Calculated properties

Formula & System & Method & Remark & Result \\
\hline
reaction Ir(Me-amd)(CO)2* + H* → Ir(CO)2* + HMe-amd* on Al/Ir-terminated IrAl(110) & HMe-amd: N,N'-dimethylacetamidine, Me-amd: N,N'-dimethylacetamidinate & r²SCAN+rVV10//rev-vdW-DF2 & this method puts whole depositions too far uphill & reaction energy (each species adsorbed separately) 0.19 eV \\
the reaction HCO* → CH* + O* on Mo(111) & - & RPBE//rev-vdW-DF2 & not checked against measurements & reaction energy (each species adsorbed separately) -1.19 eV \\
a-Si3N4 surface bearing 4.3 NH2 groups and 4.3 NH groups per nm² & reaction N-H* + HfCp2Cl2 → N-Hf(C5H5)2Cl* + HCl (HfCp2Cl2 = dichlorobis(cyclopentadienyl)hafnium), surface cell area 1.16 nm² & HSE06-D3(BJ)//r²SCAN+rVV10 & not checked against measurements; its edge-sharing tetrahedra may be unusually reactive; one patch of a glass that a learned potential made; the slab has a lower form & reaction energy (from the separated reactants to the separated products) 0.37 eV \\
(2×2) oxygen-covered Ru(0001) surface (¼ ML in threefold hcp sites) & reaction Ru(dmbd)(CO)3 → Ru(dmbd)(CO)2* + CO* (Ru(dmbd)(CO)3 = tricarbonyl(2,3-dimethylbutadiene)ruthenium), surface cell area 1.01 nm² & rev-vdW-DF2//r²SCAN+rVV10 & not checked against measurements & reaction energy (from the separated reactants to the adsorbed products) -3.22 eV \\
surface reaction CH3NH_ads → CH2NH_ads + H_ads on RhAl(110), Al/Rh termination & - & RPBE//rev-vdW-DF2 & not checked against measurements & reaction energy (each species adsorbed separately) 0.33 eV \\
CuCl (110) surface & ligand transfer Cl* + Hacac → acac* + HCl, which hands acac to a top Cu atom (originally bonded to 3 Cl), 1.60 nm² supercell & rev-vdW-DF2//r²SCAN+rVV10 & not checked against measurements; the product has a lower form; the whole slab distorted, so it may not be the real surface & reaction energy (from the separated reactants to the separated products) 1.10 eV; desorption energy of the gaseous product 0.36 eV \\
Si(111) with one H bonded to every outermost Si atom & etch step (*Si)SiI3 + I(g) → *Si• + SiI4(g) (I• breaking the last Si-Si back bond), 1.15 nm² supercell & r²SCAN+rVV10 & not checked against measurements; its electronic state is in doubt; without the halogen atom's spin-orbit coupling & reaction energy (from the separated reactants to the adsorbed products, before desorption) -0.75 eV \\
dissociation of SiBr2I* into SiBr2* and I* on Si-terminated hexagonal MoSi2(10-11) & - & rev-vdW-DF2 & not checked against measurements; the surface itself rearranges & reaction energy (each species adsorbed separately) -0.83 eV \\
amorphous Al2O3 with 7.2 OH per nm² & reaction Mo(CO)6 → Mo(CO)5* + CO at a full inhibitor layer of ethanol (bound by EtOH + OH* → C2H5O* + H2O; 5.4 per nm²), less one molecule per cell,, 1.11 nm² cell & ωB97M-V//r²SCAN+rVV10 & not checked against measurements; one patch of a glass that a learned potential made; the separated products may be too high; the slab has a lower form & reaction energy (from the separated reactants to the separated products) 2.02 eV \\
model SiOCH: methylated a-SiO2, 2.8 Si-CH3 nm⁻², 1.4 OH nm⁻² & reaction [CH3O3S]* + Ru(tmm)(CO)3 → [CH3O3S]Ru(tmm)(CO)2* + CO (Ru(tmm)(CO)3 = tricarbonyl(trimethylenemethane)ruthenium) at a full inhibitor layer of methanesulfonic acid (bound by MeSO3H + OH* → CH3SO3* + H2O; 0.7 per nm²), surface cell area 1.45 nm² & rev-vdW-DF2//r²SCAN+rVV10 & not checked against measurements; one patch of a glass that a learned potential made; the slab may have a lower form & reaction energy (from the separated reactants to the adsorbed products) 1.23 eV; reaction energy (from the separated reactants to the separated products) 1.26 eV \\
the reaction SiFN(CH3)2* → N(CH3)2* + SiF* on Si-terminated MnP-type RhSi(011) (axes b < a < c) & - & r²SCAN+rVV10//rev-vdW-DF2 & not checked against measurements & reaction energy (each species adsorbed separately) 0.74 eV \\
CH3C(CH2)CH3* → CH3C(CH2)CH2* + H* on the N-terminated ε-TaN(10-11) surface & - & RPBE//rev-vdW-DF2 & not checked against measurements & reaction energy (each species adsorbed separately) -0.52 eV \\
surface reaction SiH3Cl_ads → SiH3_ads + Cl_ads on NiSi(111), Ni/Si termination & - & optB88-vdW//rev-vdW-DF2 & not checked against measurements & reaction energy (each species adsorbed separately) -1.30 eV \\
amorphous Ta2O5 with 4.7 OH/nm² & reaction [C5H7O2]* + MoCl5 → Cl* + [C5H7O2]MoCl4* at a full inhibitor layer of acetylacetone (enol) (bound by Hacac + OH* → C5H7O2* + H2O; 3.1 per nm²), surface cell area 1.27 nm² & rev-vdW-DF2//r²SCAN+rVV10 & not checked against measurements; in the adsorbed product the ligand only bridges to the surface; one patch of a glass that a learned potential made; the slab has a lower form & reaction energy (from the separated reactants to the adsorbed products) -0.47 eV \\
the reaction SiFCH3* → CH3* + SiF* on Ir(111) & - & optB88-vdW//rev-vdW-DF2 & not checked against measurements & reaction energy (each species adsorbed separately) -0.09 eV \\
fluorine-terminated m-HfO2(-111) with a F surface density of 18.3 nm⁻² & etch step *HfF5 + *O + HF(g) + HF(g) → *HfF5-F + *O-H + HF(g) (HF splitting its H-F bond over HfF5 and O, with a second HF as the proton's relay), 1.31 nm² supercell & r²SCAN+rVV10 & not checked against measurements; other bonds change too; the product isn't quite the equation's; the surface is metastable, as it has a lower form & reaction energy (from the separated reactants to the separated products) 0.06 eV; reaction energy (from the separated reactants to the adsorbed products, before desorption) -0.47 eV; desorption energy of the gaseous product 0.53 eV \\
surface reaction AlH2(CH3)_ads → AlH(CH3)_ads + H_ads on NiAl(110), Al/Ni termination & - & optB88-vdW//rev-vdW-DF2 & this method puts whole depositions too far uphill & reaction energy (each species adsorbed separately) -0.13 eV \\
dissociation of adsorbed SiF2I into SiFI* and F* on Si-terminated Mo3Si(110) & - & optB88-vdW//rev-vdW-DF2 & not checked against measurements & reaction energy (each species adsorbed separately) 0.45 eV \\
H-covered Si(001)-2×1, with its top two layers of Ge & reaction H* + H* → H2(g) (recombinative desorption) at neighbouring atoms of two dimers in one row (Ge-H and Ge-H), 2.36 nm² supercell & HSE06-D3(BJ)//r²SCAN+rVV10 & not checked against measurements & reaction energy (to the separated products) 1.74 eV; reaction energy (to the adsorbed products, before desorption) 1.71 eV; desorption energy of the gaseous product 0.03 eV \\
NiI2* → NiI* + I* step on the Ni-terminated δ-Ni2Si(100) slab (axes b < a < c) & - & optB88-vdW//rev-vdW-DF2 & this method puts whole depositions too far uphill & reaction energy (each species adsorbed separately) -0.32 eV \\
hydroxylated bixbyite In2O3(111), with 3.4 bridging OH per nm² & reaction O-H* + O-ZnEt* → (O)2Zn* + C2H6 (later ligand exchange; following O-H* + ZnEt2 → O-ZnEt* + C2H6; the grafted Zn is bonded to one O and one OH of the surface), 1.78 nm² cell & HSE06-D3(BJ)//r²SCAN+rVV10 & not checked against measurements & reaction energy (to the separated products, at the best site found) 1.27 eV \\
SiH2I2(ads) → SiH2I(ads) + I(ads) on Si-terminated PtSi(011) (axes b < a < c) & - & r²SCAN+rVV10//rev-vdW-DF2 & not checked against measurements & reaction energy (each species adsorbed separately) -1.73 eV \\
clean TiN(100) & reaction Mo(MeCp)(CO)2(NO) → Mo(MeCp)(CO)(NO)* + CO* (Mo(MeCp)(CO)2(NO) = dicarbonyl(methylcyclopentadienyl)(nitrosyl)molybdenum), surface cell area 1.16 nm² & rev-vdW-DF2//r²SCAN+rVV10 & not checked against measurements & reaction energy (from the separated reactants to the adsorbed products) -1.59 eV \\
reaction Rh(EtCp)(cod)* + O* → Rh(EtCp)* + cyclo[CH(O)CH2CH2CHCHCH2CH2CH]* on Rh(111) & cod: 1,5-cyclooctadiene & RPBE//rev-vdW-DF2 & this method puts whole depositions too far uphill & reaction energy (each species adsorbed separately) -0.07 eV \\
the reaction Ta(N(CH3)2)4* → Ta(N(CH3)2)3* + N(CH3)2* on Si-terminated TaSi2(10-12) & - & r²SCAN+rVV10//rev-vdW-DF2 & this method puts whole depositions too far uphill & reaction energy (each species adsorbed separately) -1.87 eV \\
fragmentation of adsorbed CH2CHCH into C2H2 and CH2 adspecies on Si-terminated CoSi2(111) & - & rev-vdW-DF2 & not checked against measurements & reaction energy (each species adsorbed separately) 0.05 eV \\
Cu2O(100) with 5.6 bridging OH per nm² (a model of copper's native oxide) & reaction Ru(PhEt)(Et-chd) → Ru(PhEt)* + Et-chd (Ru(PhEt)(Et-chd) = (1-ethyl-1,4-cyclohexadiene)(ethylbenzene)ruthenium), 1.43 nm² cell & r²SCAN+rVV10 & not checked against measurements & reaction energy (from the separated reactants to the separated products) 0.82 eV \\
bare Cu(111) & reaction Hf(OtBu)4 → Hf(OtBu)3* + OtBu* (Hf(OtBu)4 = tetrakis(tert-butoxo)hafnium) at a full inhibitor layer of 3-hexyne (bound by hexyne → C6H9* + ½ H2; 2.7 per nm²), 1.48 nm² cell & rev-vdW-DF2//r²SCAN+rVV10 & not checked against measurements & reaction energy (from the separated reactants to the adsorbed products) 2.96 eV \\
the reaction CH3CH2CH2* → CH3CH2CH* + H* on Al-terminated RuAl(100) & - & RPBE//rev-vdW-DF2 & not checked against measurements & reaction energy (each species adsorbed separately) 0.87 eV \\
c(4×4)β reconstruction of clean GaAs(001) & reaction Zn(CH3)2(g) → ZnCH3* + CH3* (dissociative adsorption) at the two atoms of one dimer (bare As and bare As), central dimer of the block, 1.28 nm² surface cell & r²SCAN+rVV10 & not checked against measurements; other bonds change too & reaction energy (from the separated reactants to the product) -1.15 eV \\
AlF* → Al* + F* on Al-terminated Al3Ta(110) & - & optB88-vdW//rev-vdW-DF2 & this method puts whole depositions too far uphill & reaction energy (each species adsorbed separately) -0.23 eV \\
clean TiC(100) & reaction MoO2Cl2 → MoO2Cl* + Cl*, surface cell area 1.21 nm² & optB88-vdW//r²SCAN+rVV10 & not checked against measurements & reaction energy (from the separated reactants to the adsorbed products) -2.48 eV \\